First-principles data

Q: What does HISS give for an O vacancy with added NH near the interface of amorphous Al2O3 on amorphous InGa3Zn2O8 (0.3 Å into the amorphous InGa3Zn2O8 from interface 1) (remark: one site in one model; the passivant doesn't stay bonded at the defect; not checked against measurements)?
A: The binding energy (positive if bound) relative to a free NH radical (charge +1 before and after) is 3.35 eV.

Q: What does r2SCAN on r2SCAN+rVV10 geometries give for a surface Rh atom (bonded to 9 Rh, and to 2 Si of the adsorbate; 0.2 Å above the adsorbate-free surface's top heavy atom) beside reacted Si2Cl6 (split into 2 × Cl2Si (on Rh) and 2 × Cl (on Rh)) on clean Rh(111) surface (coverage 1.01 per nm²) (remark: other products may be lower)?
A: The Bader charge of Rh (ground state) is -0.68 e and the Bader charge of Rh (with the core hole, counting its charge) is -0.66 e.

Task: estimate the scalar-relativistic r2SCAN result for a single gas-phase pair of neutral Sc and Hf atoms (lowest electronic state found, head-on collision, by centre-of-mass energy) (remark: not checked against measurements; lacks spin-orbit coupling, which matters here).
Answer: distance of closest approach (at 1 eV) 1.843 Å, distance of closest approach (at 3 eV) 1.737 Å, distance of closest approach (at 10 eV) 1.549 Å, distance of closest approach (at 30 eV) 1.330 Å and distance of closest approach (at 100 eV) 1.063 Å

Task: estimate the r2SCAN+rVV10 result for tetragonal (P42/nmc) ZrO2 with Gd on 3.12% of the cation sites, Sc on 3.12% of the cation sites and compensating vacancies on 1.56% of the O sites (stress-free, one quasi-random Zr30GdScO63 cell).
Answer: volume per cation site 33.63 Å³

Task: estimate the rev-vdW-DF2 on r2SCAN+rVV10 geometries result for the reaction Si-O + HF → Si-F + H-O of one molecule with one Si-O bond in compacted amorphous SiO2 (at one 1.63 Å bond picked as typical, with the attacked Si bonded to 4 O, and the leaving O to 2 Si at an angle of 131° to the bond) (remark: not checked against measurements; the glass is a bond-switching model).
Answer: energy of the molecule beside the bond before it reacts (relative to the free gas and the empty glass) -0.25 eV

Task: estimate the HSE result for Mg-doped wurtzite ZnO with Mg on 75% of cation sites (stress-free, one quasi-random Mg36Zn12O48 cell) (remark: not checked against measurements).
Answer: longitudinal sound speed along c at open circuit 7.55 km/s

Task: estimate the r2SCAN+rVV10 result for wurtzite GaN alloyed with Mg and Si at 4.17% and 4.17% of the cation sites, respectively (stress-free, one quasi-random Ga44Mg2Si2N48 cell, uniform polarization reversal through the layered hexagonal structure) (remark: not checked against measurements).
Answer: switching barrier 475.2 meV per formula unit, energy of the reversed state relative to the start, with the dopants left in place 0.4 meV per formula unit and spontaneous polarization (half the charge switched along c) 134.5 μC/cm²

Task: estimate the RPBE + dilute-defect thermodynamics result for PtAl (space group P213) (0.2 at.% excess Pt) (remark: the same calculation in r2SCAN missed its lab check on diffusion in compounds; a lower path may exist).
Answer: effective activation energy at 300 °C of diffusion by the divacancy, formation plus migration 3.65 eV

Task: estimate the RPBE//rev-vdW-DF2 result for the reaction AlH2(N(CH3)2)* → AlH(N(CH3)2)* + H* on Al/Ir-terminated IrAl(110).
Answer: energy of the transition state relative to the gas-phase reactant -2.92 eV

Task: estimate the scalar-relativistic MP2 result for a single gas-phase pair of neutral C and Cd atoms (lowest electronic state found, relative to the separate atoms) (remark: not checked against measurements).
Answer: interaction energy (1.6 Å apart) 1.982 eV, interaction energy (1.8 Å apart) 0.488 eV and interaction energy (2 Å apart) -0.237 eV

Q: What does r2SCAN on r2SCAN+rVV10 geometries give for a surface Mo atom (bonded to 2 O and 10 Mo, and to Cl of the adsorbate; 1.1 Å below the adsorbate-free surface's top heavy atom; one of 2 alike) beside reacted MoCl5 (split into Cl4Mo (on Mo and O) and Cl (on Mo)) on Mo(110), with half a layer of O in threefold hollows (2×1) (coverage 0.89 per nm²) (remark: other products may be lower)?
A: The Bader charge of Mo (ground state) is 0.67 e, the Bader charge of Mo (with the core hole, counting its charge) is 0.21 e and the range of the initial-state Mo 3d5/2 shifts over the like atoms (highest less lowest) is 0.12 eV.

Task: estimate the LDA result for a perovskite (BaTiO3)_8 cell with La occupying 2 of the Ba positions and 1 more left vacant (lowest arrangement found, stress-free, space group Cm, pseudocubic axes a ≤ b ≤ c, single domain at 0 K and fixed strain) (remark: the same calculation in r2SCAN+rVV10 missed its lab check; functionals disagree on how polar it is; seems to include a switch that may be irreversible; the cell is polar, so this may be a frozen ferroelectric's response).
Answer: permittivity between fields of ±1 MV/cm (along a) 245, polarization induced by 1 MV/cm (along a, in the stiffer sense) 12.68 μC/cm², energy density stored at 1 MV/cm (along a, in the stiffer sense) 4.65 J/cm³, polarization induced by 1 MV/cm (along a, in the softer sense) 30.60 μC/cm² and energy density stored at 1 MV/cm (along a, in the softer sense) 4.68 J/cm³

Q: What does r2SCAN on r2SCAN+rVV10 geometries give for Si in place of Hf at the 180° domain wall on (010) in polar orthorhombic (Pca21) HfO2 (with the tetragonal pattern kept and the polar layers in register, charge 0, defect at (0, 0, 0) of the non-polar parent's cell, one defect per 53 Å² of wall, wall moving with oxygen staying in its cation tetrahedron) (remark: not checked against measurements; the wall slides freely from some places)?
A: The highest overall climb for the wall to pass the defect (easier direction) is 1.180 eV and the highest overall climb for the wall to pass the defect (harder direction) is 1.180 eV.

Task: estimate the r²SCAN result for an O atom (bonded to 2 In and 1 Ga; 3.65 Å from the defect) at an O vacancy (charge +2; the missing O was bonded to 3 In; nearest metals In at 2.6 Å, In at 2.6 Å, In at 2.7 Å, In at 3.1 Å and In at 3.5 Å) in amorphous In-Ga-Zn oxide (In:Ga:Zn = 3:1:1) (remark: not checked against measurements; a learned potential made the glass; without the cell's charged background, about 0.2 eV higher per unit of positive charge; with the core hole its sign may differ).
Answer: initial-state O 1s binding-energy shift (relative to its element's mean in the defect-free film) 0.71 eV and initial-state O 1s binding-energy shift (relative to the same atom without the defect) 0.45 eV

Q: What does DD-PBE0 on HSE06 geometries give for the vacancy–vacancy complex (V_O–V_O) in Si2N2O (space group Cmc21) (charge -1, spin 1/2, about Cs symmetry, nucleus: Si with 3 N at 1.76 to 1.83 Å and 1 Si at 2.44 Å, with the most spin, mean of 2 alike) (remark: the isotropic part lacks core polarization)?
A: The isotropic ²⁹Si hyperfine coupling a is 9.40 MHz and the axial ²⁹Si hyperfine coupling b (A∥ = a + 2b) is -10.1 MHz.

Q: What does GGA-PBEsol give for the band of the torsion of OH2 bonded to Zr (3 modes per cell) on hydroxylated monoclinic ZrO2(-111), with 2.3 terminal OH, 2.3 bridging OH and 2.3 H2O per nm² (1.3 nm² cell) (remark: not checked against measurements; rough, from few k-points)?
A: The infrared intensity (per cell, summed over both in-plane directions) is 130 km/mol.